Calculated properties

Compound & System & Functional & Remark & Energy relative to AbA BcB stacking [meV per unit cell] & Interlayer spacing between the facing atomic planes [Å] \\
\hline
AbA AbA MoSSe bilayer, upper layer S-Mo-Se and lower layer Se-Mo-S (bottom to top) & -4% in-plane biaxial strain, sites labeled bottom to top, uppercase for anions and lowercase for cations & r2SCAN+rVV10 & not checked against measurements & 64.94 & 3.698 \\